Computed values

* LiFeAs (P4/nmm): r2SCAN+rVV10 largest atomic moment 2.79 μB, magnetisation 0.00 T, size of the spin polarisation at Fermi level 0.0 %, lead of parallel spins over the best other order -102 meV per magnetic atom